Ti₂Si (R3̄m) was studied in DFT-PBE, where its formation energy per atom equals -0.18 eV/atom.
Tl₃SbS₃ (R3m) (+2.25% uniaxial strain along [11-20]) was studied in SevenNet-0 (machine-learned potential), where its mean atomic volume equals 30.4 Å^3/atom.
Within DFT-PBE, SnInAu₆ (P4/mmm) is found to have a near-Fermi-level density of states (DOS, window half-width ≈ 0.2 eV) of 0.334 states/eV per atom.
CoMnSr₂O₆ (Fm3̄m) was studied in DFT-PBE, where its calculated bandgap energy equals 0.00 eV.
Within PET-OMAD-S+D3(BJ) (machine-learned potential), ordered Sc₀.₂₅In₀.₂₅Al₀.₅N (P4̄2m) (remark: without LO-TO splitting) is found to have an ω_max(Γ) of 672 cm⁻¹.
Within PET-MAD-S 1.6 (machine-learned potential), ScYN₂ (P4/mmm) (remark: without LO-TO splitting) is found to have an ω_max(Γ) of 515 cm⁻¹.
FeMnAs (P4/nmm) (+1.5% uniaxial strain along [110]) was studied in DFT-PBE, where its cell length a equals 3.752 Å, its c lattice constant equals 5.808 Å, its volumetric mass density equals 7.546 g/cm3, its average distance from each atom to its closest neighbor equals 2.404 Å, its minimum distance from Mn to its nearest neighbors equals 2.482 Å and its maximum first-shell Mn–neighbour separation r_max equals 2.710 Å. Measurements on unstrained FeMnAs (Cu2Sb type, P4/nmm) find a = 3.735, c = 6.035 Å.
Ga₂BiLaO₆ (R32) was studied in DFT-PBE, where its orientationally averaged effective hole mass (harmonic average) equals 1.533 m0.
Within DFT-PBEsol, Ta3Nb3V2N8 (P3m1) (-0.8% biaxial strain in the (0001) plane) is found to have a near-Fermi-level density of states (DOS, window half-width ≈ 0.4 eV) of 0.126 states/eV per atom, a strain energy Es of 3.372 meV per atom and an average in-plane stress (tensile positive) of -6.474 GPa.
Within DFT (LDA), NiIrMn₆ (P4/mmm) is found to have a mean atomic volume of 10.6 Å^3/atom.
bcc Fe (Im3̄m) (-3% biaxial strain in the (001) plane) was studied in DFT-PBEsol, where its near-Fermi-level density of states (DOS, window half-width ≈ 0.2 eV) equals 0.976 states/eV per atom, its mean magnitude of the group velocity on the Fermi surface equals 3.967 10⁵ m/s, its spin polarization P close to the Fermi level equals 43.98 % and its maximum local spin moment equals 2.173 μ_B. In the lab, unstrained Fe (bcc, Im-3m) shows an ordered moment of 2.22 μB (for Fe, polarised neutron diffraction).
Mn2BiCl (P-6m2) was studied in DFT-PBE, where its mean atomic volume equals 23.7 Å^3/atom.
Within DFT-PBEsol, Al₂Cu₂Li (P4/nmm) is found to have a mean atomic volume of 15.6 Å^3/atom.
GePdNi₂Si₄ (Pm) was studied in PET-OMat-S (machine-learned potential), where its formation energy per atom equals -0.18 eV/atom.
ordered In₀.₅Ga₀.₅Sb₀.₅As₀.₅ (R3m) was studied in PET-OMat-S (machine-learned potential) (remark: without LO-TO splitting), where its ω_max(Γ) equals 229 cm⁻¹.
Within DFT-PBEsol, BaSrTi2O6 (Amm2) is found to have a volumetric mass density of 5.651 g/cm3, an average distance from each atom to its closest neighbor of 2.068 Å, a cell length a of 7.848 Å, a b of 5.581 Å, a c lattice constant of 5.591 Å and an average nearest-neighbor distance at the 6-coordinate Ti site of 1.973 Å.